r2SCAN+rVV10 predicts that orthorhombic antipolar ZrO2 (space group No. 61, Pbca) containing titanium on 12.5% of its cation sites (film constrained in plane to the (111) net of the polar phase, biaxially strained by +2%, own lowest-energy orientation, alloy modeled by one Zr28Ti4O64 SQS) (remark: not checked against measurements) has a minimum pseudocubic lattice parameter of 5.038 angstrom, a second-longest pseudocubic lattice parameter of 5.091 angstrom and a length of the longest pseudocubic cell edge of 5.280 angstrom.
DFT (r2SCAN) predicts that the antipolar Pbca phase of ZrO2 with Ba and Ta substituted on 3.12% and 6.25% of the cation sites, respectively (0 GPa, Zr29Ta2BaO64 quasirandom supercell, single configuration) (remark: not checked against measurements) has a minimum pseudocubic lattice parameter of 5.060 angstrom, a second-longest pseudocubic lattice parameter of 5.116 angstrom and a length of the longest pseudocubic cell edge of 5.281 angstrom.